## Sr2PuO5 (C2/c)
DFT-r2SCAN results
magnetization M: 0.00 Bohr magnetons per atom

## VZn6 (Fm-3m)
DFT-r2SCAN results
magnetization M: 0.22 Bohr magnetons per atom

## NiCoMnSb (F-43m)
DFT-r2SCAN results
magnetization M: 1.51 Bohr magnetons per atom

## Rb2CoNp3O12 (R-3m)
DFT-r2SCAN results
magnetization M: 0.11 Bohr magnetons per atom

## WAgO$_{4}$ (P2/c)
DFT-r2SCAN results
magnetization M: 0.00 Bohr magnetons per atom

## KVC$_{2}$O$_{6}$ (P-1)
r²SCAN+U results
magnetization M: 0.00 Bohr magnetons per atom

## InPt$_{6}$W (P4/mmm)
DFT-r2SCAN results
magnetization M: 0.08 Bohr magnetons per atom

## La6Ag3N (P21/c)
DFT-r2SCAN results
magnetization M: 0.16 Bohr magnetons per atom

## CoCuF$_{7}$ (Imma)
r²SCAN+U results
magnetization M: 0.00 Bohr magnetons per atom

## RbCrBr3 (P-1)
r²SCAN+U+rVV10 results
magnetization M: 0.00 Bohr magnetons per atom

## V$_{2}$O$_{9}$P$_{2}$ (Pnma)
r²SCAN+U results
magnetization M: 0.15 Bohr magnetons per atom

## Co$_{7}$La$_{3}$C$_{2}$ (R-3m)
DFT-r2SCAN results
magnetization M: 0.00 Bohr magnetons per atom

## manganous thiocyanate (C2/m)
r²SCAN+rVV10 results
magnetization M: 0.00 Bohr magnetons per atom

## Al$_{2}$NiTi (P4/mmm)
DFT-r2SCAN results
magnetization M: 0.00 Bohr magnetons per atom

## CaFe2O4-type Ru$_{2}$NaO$_{4}$
DFT-r2SCAN results
magnetization M: 0.00 Bohr magnetons per atom

## xenotime-type europium orthoarsenate
DFT-r2SCAN results
magnetization M: 1.00 Bohr magnetons per atom

## Ta$_{3}$Ba$_{7}$O$_{15}$ (P1)
DFT-r2SCAN results
magnetization M: 0.04 Bohr magnetons per atom

## FeCo2Al3 (P4/mmm)
DFT-r2SCAN results
magnetization M: 0.00 Bohr magnetons per atom

## NpY$_{3}$Cs$_{4}$Te$_{8}$ (R-3m)
r²SCAN+rVV10 results
magnetization M: 0.25 Bohr magnetons per atom

## WLiF$_{6}$ (P-1)
r²SCAN+U results
magnetization M: 0.12 Bohr magnetons per atom

## CrLi$_{4}$F$_{6}$ (P2$_{1}$/c)
r²SCAN+U results
magnetization M: 0.00 Bohr magnetons per atom

## InAu$_{2}$Ba$_{8}$ (C2/m)
DFT-r2SCAN results
magnetization M: 0.00 Bohr magnetons per atom

## Ba$_{5}$Sb$_{2}$AsO (Cmc2$_{1}$)
r²SCAN+rVV10 results
magnetization M: 0.00 Bohr magnetons per atom

## CuAg$_{3}$Cs$_{4}$F$_{12}$ (Im-3m)
r²SCAN+U results
magnetization M: 0.00 Bohr magnetons per atom

## Y4Mg7Ge6 (C2/m)
DFT-r2SCAN results
magnetization M: 0.04 Bohr magnetons per atom

## Np$_{2}$NaF$_{8}$ (C2/m)
DFT-r2SCAN results
magnetization M: 0.64 Bohr magnetons per atom

## CrCoTlF$_{6}$ (Cm)
r²SCAN+U results
magnetization M: 0.00 Bohr magnetons per atom

## LiAc4CuO8 (Cmmm)
DFT-r2SCAN results
magnetization M: 0.00 Bohr magnetons per atom

## AgNa$_{4}$TeO$_{6}$ (C2/c)
DFT-r2SCAN results
magnetization M: 0.08 Bohr magnetons per atom

## AlMnSr$_{2}$S$_{5}$ (P1)
DFT-r2SCAN results
magnetization M: 0.00 Bohr magnetons per atom

## Sr2GaRuO6 (Fm-3m)
DFT-r2SCAN results
magnetization M: 0.00 Bohr magnetons per atom

## Sc2CrC2 (C2/m)
DFT-r2SCAN results
magnetization M: 0.00 Bohr magnetons per atom